DFT results

Zr2Nb2C3 (201) surface in No. 12 by r²SCAN → γ_surf 2.36 J m⁻²
Ti3GeN2 in P63/mmc, (20-21) surface by GGA-PBEsol → γ_surf 1.80 J m⁻²
NbMnSi (10-11) surface in No. 189 by r²SCAN → γ_surf 2.53 J m⁻²
AgFe2AlTe4 (100) surface in No. 121 by r2SCAN+rVV10 → γ_surf 0.65 J m⁻²
Ti2Ta2NbC5 (10-3) surface in No. 12 by r²SCAN → γ_surf 1.73 J m⁻²
MgPd4H4 (310) surface in No. 87 by r²SCAN → γ_surf 1.06 J m⁻²
NaSrBr3 (10-14) surface in No. 148 by r²SCAN → γ_surf 0.20 J m⁻²
MgBeS2 (110) surface in No. 122 by r²SCAN → γ_surf 0.64 J m⁻²
Ni3PtSi4 in P21/m, (001) surface, no spin by r²SCAN → γ_surf 1.73 J m⁻²
YNi6Zn6 (001) surface in No. 71, spin-restricted by r²SCAN → γ_surf 1.63 J m⁻²
OsGe (110) surface in No. 198 by r²SCAN → γ_surf 1.78 J m⁻²
Na3OI (100) surface in No. 221 by r²SCAN → γ_surf 0.34 J m⁻²
Rb2LiSbCl6 in Fm-3m, (331) surface by r²SCAN (remark: perhaps lowered by a distortion) → γ_surf 0.19 J m⁻²
BaAlGe5O2N7 (021) surface in No. 1 by r²SCAN (remark: may be polar) → γ_surf 1.62 J m⁻²
Y2Ir2Ge (103) surface in No. 71 by r²SCAN → γ_surf 1.39 J m⁻²
rhombohedral GeTe (12-32) surface by r2SCAN+rVV10 → γ_surf 0.46 J m⁻²